| Crystal | Space group | Theory | Bulk modulus [GPa] |
|---|---|---|---|
| hexagonal Y<sub>3</sub>PtZn<sub>3</sub>Si<sub>2</sub> | P-62m | PET-OMat-S (machine-learned potential) | 89 |